## Hf4Pt2NiPdGe4 [Cm]
hybrid DFT (HSE06) results
Hf2PtNiGe2–Hf2PtPdGe2 mixing energy (R3m endmembers as reference): 1.841 meV/atom